First-principles data

At the HSE06 level, CdZnSnSe4 (I-4) shows a calculated energy band gap of 1.8 eV.
According to AM05, MgSc2Fe (P4/mmm) (-2% biaxial strain in the (001) plane) has a calculated energy band gap of 0.0 eV.
According to MVS, WYAs3 (P21/m) has a calculated energy band gap of 0.2 eV.
At the OFR2 level, Ti2ZnN (R-3m) (+2.4% uniaxial strain along [1-100]) shows a calculated energy band gap of 0.0 eV.
At the MS-B86bl level, AuSe2Br6 (P-1) (under an applied pressure of 2 GPa) shows a calculated energy band gap of 0.0 eV.
According to PBEsol, Ga4Ti2Er (I4/mmm) (+1% (001) biaxial strain) has a calculated energy band gap of 0.0 eV.
According to HSE06+D3(BJ), 1T-Nb2CS2 (P-3m1) (+2.25% shear, axes [1-100] and [0001]) has a calculated energy band gap of 0.0 eV. When unstrained Nb2CS2 (MXene) is measured, the band gap is 0 eV (a metal, no gap).
According to HSE06, LiGaTe2 (I4/mcm) has a calculated energy band gap of 0.7 eV. Experimentally, LiGaTe2 (chalcopyrite, I-42d) has a band gap of 2.31 eV.
At the mTASK level, Rb2Sb2TeSe3 (P1) shows a calculated energy band gap of 2.3 eV.
According to r²SCAN+D3(BJ), VS3 (P-1) (+4.5% shear strain between [100] and [010]) has a calculated energy band gap of 0.5 eV.
According to B3PW91, Zn3InGaSe6 (R3) has a calculated energy band gap of 2.4 eV.
According to HISS, Cu5Ni (Cmmm) (under an applied pressure of 5 GPa) has a calculated energy band gap of 0.0 eV.